First-principles data

With r2SCAN+rVV10, we obtain for Ag4Hg3Sn2Se9 in P1 a compression modulus of 35 GPa.